Crystal, Space group, Case, Method, Remark, Defect formation energy [eV]
Ni2RhTa, "Amm2, orthorhombic", "neutral Ni vacancy defect (site 1 of 3), relative to the pure elements, supercell of 32 atoms", AM05, doubtful: it includes the strain energy of another functional's geometry, 2.5
Ag2BiPd5, "C2/m, monoclinic", "neutral Bi-on-Ag antisite defect, relative to the pure elements, supercell of 32 atoms", HSE06, doubtful: it includes the strain energy of another functional's geometry, -0.7
SbSe2Tl, "P1, triclinic", "neutral Se vacancy defect (site 3 of 4), relative to the pure elements, supercell of 32 atoms", r2SCAN, doubtful: it includes the strain energy of another functional's geometry, 1.4
GaGe3Te4Y8, "R-3m, rhombohedral", "neutral Ga-on-Ge antisite defect, relative to the pure elements, supercell of 32 atoms", PBEsol, -, 1.1
LiBa3Ru2O9, P-3m1, "neutral O vacancy (next to 2 Ru), 30-atom cell, from the pure elements", r2SCAN, -, 2.9
Na2PtTe2, "Cmc21, orthorhombic", "neutral Na vacancy defect (7-fold site), relative to the pure elements, supercell of 30 atoms", PBEsol, -, 1.9
Ga6N3P2As, Pm, "neutral Li interstitial, 24-atom cell, from the pure elements", PET-OMAD-S (machine-learned potential), -, -0.3
PtTaTe5, "P21/m, monoclinic", "neutral Te vacancy defect (2-fold site), relative to the pure elements, supercell of 28 atoms", rVV10, -, 1.7
Rh2SnTi, "I4/mmm, tetragonal", "neutral Sn vacancy defect, relative to the pure elements, supercell of 32 atoms", HSE06, doubtful: it includes the strain energy of another functional's geometry, 3.1
LaN3TaZr, "P21/m, monoclinic", "neutral La-on-Zr antisite defect, relative to the pure elements, supercell of 24 atoms", r2SCAN+SOC, doubtful: it includes the strain energy of another functional's geometry, 2.0
YZnSbO, P4/nmm, "neutral Sb interstitial, 32-atom cell, from the pure elements", SevenNet-0 (machine-learned potential), -, 1.8
HfTi2VSi8, P1, "neutral V-on-Si antisite (next to 2 Hf, 2 Si, 2 Ti and 2 V), 36-atom cell, from the pure elements", r2SCAN+SOC, doubtful: it includes the strain energy of another functional's geometry, 0.6
Cd4Hg2S5Te, C222, "neutral Cd vacancy, 24-atom cell, from the pure elements", mBEEF, doubtful: it includes the strain energy of another functional's geometry, 3.6
HfLaNO2, "I212121, orthorhombic", "neutral N vacancy defect, relative to the pure elements, supercell of 30 atoms", PBEsol, -, 4.3
Cr2Pd9Sb, "P4/mmm, tetragonal", "neutral Pd vacancy defect (site 2 of 4), relative to the pure elements, supercell of 24 atoms", r2SCAN, -, 1.5
Cu2GeLa2Sn, "P-6m2, hexagonal", "neutral Sn-on-Ge antisite defect, relative to the pure elements, supercell of 24 atoms", HSE06, doubtful: it includes the strain energy of another functional's geometry, 0.2
Mg3Pt12Bi, P4/mmm, "neutral Pt vacancy (site 1 of 5), 32-atom cell, from the pure elements", PET-OMAD-S (machine-learned potential), -, 1.8
CoGaPtTi, "R3m, rhombohedral", "neutral Ga vacancy defect, relative to the pure elements, supercell of 32 atoms", SevenNet-l3i5 (machine-learned potential), -, 1.3
Al2GaPSb2, "Cm, monoclinic", "neutral Sb vacancy defect, relative to the pure elements, supercell of 30 atoms", r2SCAN, doubtful, 3.4
N8Sc7Y, "Fm-3m, cubic", "neutral N vacancy defect (next to 6 Sc), relative to the pure elements, supercell of 32 atoms", HSE06, doubtful: it includes the strain energy of another functional's geometry, 3.7
CdHgSTe, I212121, "neutral S vacancy, 32-atom cell, from the pure elements", r2SCAN+SOC, doubtful: it includes the strain energy of another functional's geometry, 1.8
YSc3In2N6, P3m1, "neutral F interstitial, 48-atom cell, from the pure elements", r2SCAN+D3(BJ), -, 0.1
B3Ir2, "P63/mmc, hexagonal", "neutral B vacancy defect (6-fold site), Ir-rich environment, 70 atoms per supercell", r2SCAN, -, -0.5
Pt4S4Se3Te, "Pm, monoclinic", "neutral S-on-Pt antisite defect (site 2 of 4), relative to the pure elements, supercell of 24 atoms", vdW-DF2, doubtful: it includes the strain energy of another functional's geometry, 2.1